DFT results

DD-PBE0 on r²SCAN geometries run on single interstitial Co atom in a-Si₄O₅N₂, in charge state +2, EF = (E_VBM + E_CBM)/2, averaged over the most favourable site per cell (remark: not checked against measurements; a learned potential made the glass) finished: solution energy (against a free Co atom) = -1.14 eV
PBEsol on HSE06 geometries run on bixbyite In₂O₃ (Ia-3), molybdenum–fluorine complex (Mo_In–Fᵢ), charge +1, spin 1/2, on the In site with 6 O at a mean 2.19 Å, about C1 symmetry, nucleus: In with 6 O at 2.17 to 2.31 Å, 3.75 Å from the atom with the most spin (remark: the isotropic part lacks core polarization) finished: isotropic ¹¹⁵In hyperfine coupling a = 158 MHz, axial ¹¹⁵In hyperfine coupling b (A∥ = a + 2b) = 3.67 MHz